| formula | symmetry | case | method | remark | result |
|---|---|---|---|---|---|
| Sc3Rh2Pt | #123 | - | HSE12 | doubtful | electronic density of states near the Fermi level (within about 0.2 eV) 0.387 states/eV per atom |
| LaGa3Al4O12 | #8 | - | WC | - | calculated E_g 2.65 eV |
| CdHg3SeTe3 | #38 | neutral Se(i), vs. pure elements, 32 atoms/cell | HSE06 | doubtful: it includes the strain energy of another functional's geometry | E_f 1.37 eV |
| In2Ga3Al2P7 | #160 | Ge(Al) (site 1 of 2), 16.7% Ge doping | PBEsol | doubtful | calculated largest energy gap near the Fermi level 0.492 eV |